DFT results

BaCdAu2(CN)6 (space group P1, #1)
functional: r²SCAN
calculated lowest direct bandgap: 2.62 eV

V-Ga compound V11Ga5 (space group I422, #97)
functional: GGA-PBE
bulk modulus B: 160 GPa